Calculated properties

Calculations on rhombohedral Y<sub>2</sub>Ge<sub>2</sub>NH (space group No. 160) with DFT-r2SCAN yield a magnetic moment per atom of 0.00 μ_B/atom. Calculations on orthorhombic sodium disilicate (space group No. 60) with r2SCAN+rVV10 yield a magnetic moment per atom of 0.00 μ_B/atom. Calculations on cubic Fe<sub>2</sub>GdH<sub>6</sub> (space group No. 216) with DFT-HSE06 yield a magnetic moment per atom of 0.44 μ_B/atom. With DFT-r2SCAN, we obtain for cubic iridium diarsenide (space group No. 225) a magnetic moment per atom of 0.00 μ_B/atom. Calculations on Rb₃MoO₄F (space group R3m) with DFT-r2SCAN yield a magnetic moment per atom of 0.00 μ_B/atom. With optB86b-vdW, we obtain for YInTe3 (space group P-3m1) a magnetic moment per atom of 0.00 μ_B/atom. With DFT-r2SCAN, we obtain for K2C2O4 (space group Cmmm) a magnetic moment per atom of 0.00 μ_B/atom. Calculations on L21 ZnNi<sub>2</sub>Ge with DFT-r2SCAN yield a magnetic moment per atom of 0.00 μ_B/atom. Calculations on SrCo2GeSi (space group I4mm) with DFT-PBEsol yield a magnetic moment per atom of 0.00 μ_B/atom. With DFT-r2SCAN, we obtain for monoclinic ZrLuTlF<sub>10</sub> (space group No. 4) a magnetic moment per atom of 0.00 μ_B/atom. With DFT-r2SCAN, we obtain for ScTiCN (space group R3m) a magnetic moment per atom of 0.00 μ_B/atom. Calculations on tetragonal ZnCuPd (space group No. 99) with DFT-r2SCAN yield a magnetic moment per atom of 0.00 μ_B/atom.